Calculated properties

AM05 run on cubic Ti12Zn2AlGa [No. 202] (remark: doubtful: it includes the strain energy of another functional's geometry) finished: energy of mixing from Ti6ZnGa and Ti6ZnAl in the Pm-3 structure = -0.100 meV/atom
N12 run on (1 0 1)-oriented tetragonal NbV5W4 surface [No. 123], t_film = 12.0 Å finished: density of states within about 0.2 eV of the Fermi level = 0.999 states/eV per atom
HSEsol run on tetragonal V2MoO6 [No. 136] finished: theoretical band gap = 0.00 eV
HSE06 run on Mg4MnCd3S4Te4 [Cm] finished: magnetic moment = 0.31 μB per atom